crystal & space group & case & method & remark & result \\
\hline
NiAu$_3$ & P4/mmm, no. 123 & - & GGA-PBEsol & - & near-Fermi-level density of states (DOS, window half-width ≈ 0.2 eV) 0.560 states/eV per atom; Fermi-surface average of v$_F$ 5.281 10⁵ m/s \\
BaZn3Si & R3m & on the lattice of BaAu3Si & GGA-PBEsol & doubtful & near-Fermi-level density of states (DOS, window half-width ≈ 0.2 eV) 0.591 states/eV per atom \\
BaSr2La & P4/mmm & - & LDA & - & near-Fermi-level density of states (DOS, window half-width ≈ 0.2 eV) 1.522 states/eV per atom; Fermi-surface average of v$_F$ 1.939 10⁵ m/s \\
MoTiSiGe$_3$ & C2, no. 5 & -2.25% (010) biaxial strain, out-of-plane dimension fixed & GGA-PBEsol & - & near-Fermi-level density of states (DOS, window half-width ≈ 0.2 eV) 0.437 states/eV per atom; energy relative to the unstrained structure 21.69 meV atom⁻¹; ⟨σ$_∥$⟩ (tension positive) -11.17 GPa \\